the aqueous cleavage of the Si-Br bond of SiH2(SiH3)-Br (a cluster model of silicon after a halogen's etch) by water (helped by HF), 3 further explicit waters, etchant at 1 mol/L, associative path; B3LYP-D4/C-PCM (remark: this method missed its lab check; rough, as its top isn't a saddle); ΔG at 25 °C from the lower to the upper of the two points defining the ωB97M-V barrier: 34.9 kJ mol⁻¹
H₃O⁺-assisted cleavage of the Si–N bond of Si(NHSiH₃)₂F-NHSiH₃ (a Si3N4 model cluster) by H₃PO₄ in water, reactants plus 3 explicit H2O, preformed etchant complex conc. 1 M, associative mechanism; B3LYP-D4/C-PCM (remark: this method missed its lab check; ωB97M-V's Si-N barriers are far below those from measured etch rates); ΔG at 25 °C from the lower to the upper of the two points defining the ωB97M-V barrier: 24.2 kJ mol⁻¹
Si-C bond breaking by OH⁻ in the water-solvated Si(OH)F₂-CH₃ cluster model of a low-permittivity organosilicate, 3 extra explicit H2O, [etchant] = 1 M, associative pathway; B3LYP-D4/C-PCM (remark: this method missed its lab check); ΔG at 25 °C from the lower to the upper of the two points defining the ωB97M-V barrier: 157.3 kJ mol⁻¹
combined attack of HF and H₃O⁺ on a Si(OSiH₃)₃-OSiH₃ cluster representing SiO₂ with Si–O bond rupture in aqueous medium, reactants plus 3 explicit H2O, preformed etchant complex conc. 1 M, associative mechanism; B3LYP-D4/C-PCM (remark: this method missed its lab check); ΔG at 25 °C from the lower to the upper of the two points defining the ωB97M-V barrier: 83.9 kJ mol⁻¹